Compound; Symmetry; Case; Functional; Remark; Result
Si on W's site beside a vacancy of Se in free-standing monolayer 2H-WSe2; -; -; dielectric-dependent range-separated hybrid r²SCAN; such values missed their lab check; "transition level above valence band (+1/0) 0.47 eV; transition level below conduction band (+1/0) 2.11 eV; transition level relative to the vacuum level (+1/0) -5.30 eV; transition level above valence band (0/-1) 1.45 eV; transition level below conduction band (0/-1) 1.12 eV; transition level relative to the vacuum level (0/-1) -4.31 eV"
β-Si3N4(0001) surface with 6.0 NH2 groups and 6.0 NH groups per nm²; -; "etch step (*N)2(*NH)GeF + HF(g) + H2O(g) → (*N)2GeF2···*NH2 + H2O(g) (HF adding across the Ge-N back bond (to *NH), with H2O as the proton's relay; Ge in place of the reacting Si atom), 1.50 nm² surface cell"; transition-state theory on HSE06-D3(BJ)//r²SCAN+rVV10 with a CCSD(T) cluster correction; "r2SCAN+rVV10 missed its lab check on barriers; a proton is already shared or passed in the adsorbed state"; "log10 of the rate constant of crossing the barrier in s⁻¹ (from the adsorbed state, 25 °C) -8.0; log10 of the rate constant of crossing the barrier in s⁻¹ (from the adsorbed state, 250 °C) 0.5; log10 of the rate constant of crossing the barrier in s⁻¹ (from the adsorbed state, 600 °C) 5.0"
aqueous-phase deprotonation step [Sn(H3SiO4)(OH)3(H2O)2] → [Sn(H3SiO4)(OH)4(H2O)]⁻ + H⁺; -; ligand, in any protonation state: silicate; r²SCAN-D4/SMD//B3LYP-D4 with no outer waters and a literature proton hydration energy; "the same calculation in ωB97M-V/SMD missed its lab check; the method's mean absolute error on like measurements is 4.0 log units"; pKa at 25 °C 3.7
gaseous LaH(OEt)2; -; name: diethoxohydridolanthanum; ωB97M-V without VV10//ωB97X-D3(BJ); -; dipole moment 4.41 D
bare Ti(0001); -; "C atom (in C5H7O; bonded to 3 H and C; one of 2 alike) of reacted acetylacetone (enol) (split into C5H7O (on Ti), O (on Ti) and H (on Ti)), coverage 0.84 per nm²"; r²SCAN on r²SCAN+rVV10 geometries; other products may be lower; "Bader charge of C (ground state) -0.04 e; Bader charge of C (with the core hole, counting its charge) -1.15 e; adsorbate's gain of Bader electrons with the core hole (which overstates the charge transfer) 0.57; range of the initial-state C 1s shifts over the like atoms (highest less lowest) 0.33 eV"
I-substituted SnO2 (P42/mnm, O-site dopant fraction x = 3.12%, N_I = 1.7×10²¹ cm⁻³); -; neutral dopants repeated periodically, r2SCAN lattice constants of the undoped host, site symmetry m (C_s), SOC neglected; LAK on r²SCAN geometries; "the same calculation in HSE06 missed its lab check; the host is distorted throughout the cell; another form is close in energy, and other methods may prefer it"; computed change in the band gap on doping (between the host-like band edges) 0.262 eV
decomposition of surface-bound Al(CH3)F2 to surface-bound AlF2 and CH3 on aluminum-terminated NiAl(100); -; -; r²SCAN+rVV10//rev-vdW-DF2; this method puts whole depositions too far uphill; reaction energy (each species adsorbed separately) 0.27 eV
SiO2 on Si0.75Ge0.25(110) strained to Si; -; Si dangling bond (backed by three Si, a centre of the Pb family) near the interface, 0.7 Å into the Si0.75Ge0.25 from interface 2, total charge -1, reaction: Si-H + H in a bond of the channel → bare Si + H2; r²SCAN; "one path at one site in one model; the bonds that change differ from those named; the same calculation in HSE06 missed its lab check"; "energy of the initial state relative to the neutral dangling bond alone, H2 in the gas and an electron at the conduction edge of Si0.75Ge0.25 0.81 eV; energy of the final state relative to the neutral dangling bond alone, H2 in the gas and an electron at the conduction edge of Si0.75Ge0.25 0.62 eV"
threefold-coordinated Ga atom with one dangling bond and three N neighbours, near the interface between HfO2 and GaN(0001); -; 0.7 Å into the GaN from interface 1, the Ga face, (0001), of GaN against HfO2, total charge 0, reaction: Ga• + H2O → Ga-OH + H; HSE06; "one path at one site in one model; the end was held apart, and is no minimum; the released atom ends up bonded, not free; a doubtful saddle; no saddle lies above both ends; the climb out of an intermediate well exceeds this barrier; more than one step, with one saddle converged; not checked against measurements"; reverse barrier 0.00 eV
interstitial H near the interface of amorphous SiO2 on monolayer MoS2; -; 0.4 Å into the monolayer MoS2 from interface 1, bonded to 1 O at charge +1, bonded to 1 S at charge -1; HSE06+D3(BJ); "one site in one model; its depth differs with its charge; this method missed its lab check; includes rebonding"; "vertical level above valence band of monolayer MoS2 (charge 0 to +1) 0.49 eV; relaxation energy after the vertical transition (charge 0 to +1) 1.06 eV; mass-weighted displacement ΔQ between the charge states (+1/0) 5.1 amu^½ Å"
the reaction CF3C(O)CHC(CF)O* → CF2C(O)CHC(CF)O* + F* on Al/Cu-terminated θ-CuAl2(101); -; -; rev-vdW-DF2; not checked against measurements; reaction energy (each species adsorbed separately) -0.65 eV
Co; #225; Cu_Co-C_i pair, supercell, N_sites = 108; r²SCAN; -; Cu-C distance (in the most stable configuration found) 3.04 Å
ferroelectric orthorhombic HfO2; -; Mg_Hf-N_O associate, charge +2, spin 1/2, on the O site with 3 Hf at a mean 2.10 Å, about C1 symmetry, nucleus: O with 4 Hf at 2.10 to 2.34 Å, 3.63 Å from the atom with the most spin; HSE06; the electron may be partly the host's own; "principal ¹⁷O hyperfine value (smallest in size) -1.43 MHz; principal ¹⁷O hyperfine value (middle in size) -1.46 MHz; principal ¹⁷O hyperfine value (largest in size) -5.62 MHz; core-polarization part of the isotropic ¹⁷O hyperfine coupling 0.97 MHz"
4H-CSi; -; complex of phosphorus substituting for silicon and vanadium substituting for silicon, 4H polytype, charge +1, spin 1/2, on the quasi-cubic site of Si and the quasi-cubic site of Si, about C1 symmetry, nucleus: V with 4 C at 1.95 to 2.00 Å, part of the defect and with the most spin; r²SCAN on HSE06 geometries; "transition-metal guests' couplings missed their lab check; the orbital term is left out, and may be large"; "isotropic ⁵¹V hyperfine coupling a -11.4 MHz; axial ⁵¹V hyperfine coupling b (A∥ = a + 2b) -75.2 MHz"
freestanding Hf0.5Zr0.5O2 membrane with (100) faces and 6 cation layers, derived from the polar oIII polymorph (Pca2_1); -; polar axis: c, ordering: alternate Hf and Zr planes, adsorbate loading per face: 1 H2O per 26 Å²; r²SCAN+rVV10; "not checked against measurements; the bare film is only metastable; sensitive to the arrangement of H"; change in ionisation energy from the bare film (from the bulk band edge, mean of both faces) -0.69 eV
the third intermediate in the aqueous cleavage of the Si-O bond of Si(OH)2F-OSi(OH)3 (a cluster model of SiO2) by water; -; "6 further explicit waters, in pure water, associative path; at this point: adduct"; ωB97M-V/SMD//B3LYP-D4; -; "Si-O Wiberg bond order (bond to the leaving group) 0.32; intrinsic atomic orbital charge on the central Si 1.93 e; intrinsic atomic orbital charge on the leaving O -0.86 e"